Q: What does hybrid DFT (HSE06) give for Au on Si's site in 3C-SiC (F-43m) (3C polytype, charge +2, spin 1/2, about C3v symmetry, nucleus: C with 4 Si at 1.88 to 1.89 Å, 6.38 Å from the atom with the most spin, mean of 3 alike)?
A: The ¹³C hyperfine tensor eigenvalue with the smallest absolute value is 5.17 MHz, the ¹³C hyperfine principal value A_2 (intermediate in magnitude) is 5.31 MHz, the largest-magnitude principal value of the ¹³C hyperfine tensor is 11.1 MHz and the core spin-polarisation contribution to the ¹³C Fermi contact term is -1.99 MHz.

Task: estimate the hybrid DFT (HSE06) result for an Y substitutional in C (Fd-3m, No. 227) (charge +2, spin 3/2, about C3v symmetry, nucleus: C with 4 C at 1.52 to 1.54 Å, 3.62 Å from the atom with the most spin, mean of 3 alike) (remark: the ground state is unsure).
Answer: ¹³C hyperfine tensor eigenvalue with the smallest absolute value 3.30 MHz, ¹³C hyperfine principal value A_2 (intermediate in magnitude) 3.45 MHz, largest-magnitude principal value of the ¹³C hyperfine tensor 5.64 MHz and core spin-polarisation contribution to the ¹³C Fermi contact term -0.60 MHz